DD-PBE0 on HSE06 geometries run on m-ZrO2, Nb replacing Zr, charge 0, spin 1/2, about C1 symmetry, nucleus: Zr with 7 O at 2.05 to 2.28 Å, 3.43 Å from the atom with the most spin (remark: not checked against measurements) finished: quadrupole coupling eQVzz/h of ⁹¹Zr = -23.2 MHz
HSE06 run on HfZrO4 in Pc, F on O's site next to La on Hf's site, polar orthorhombic phase, Hf and Zr in alternate (001) planes, charge +1, spin 1/2, on the O site with 1 Hf and 2 Zr at a mean 2.11 Å, about C1 symmetry, nucleus: Zr with 7 O at 2.02 to 2.29 Å, 4.02 Å from the atom with the most spin (remark: a lower, rearranged state exists) finished: quadrupole coupling eQVzz/h of ⁹¹Zr = 24.2 MHz, field-gradient asymmetry η = 0.42, net spin on the atom (in its Voronoi cell) = 0.008 electrons, net s spin on the atom (in its PAW sphere) = 0.002 electrons, net p spin on the atom (in its PAW sphere) = 0.003 electrons, net d spin on the atom (in its PAW sphere) = 0.002 electrons
PBEsol on HSE06 geometries run on ZrSiO4 in I41/amd, Al on Si's site next to Y on Zr's site, charge -1, spin 1/2, about Cs symmetry, nucleus: Zr with 8 O at 2.11 to 2.28 Å, 2.28 Å from the atom with the most spin finished: quadrupole coupling eQVzz/h of ⁹¹Zr = -11.0 MHz, net spin on the atom (in its Voronoi cell) = -0.010 electrons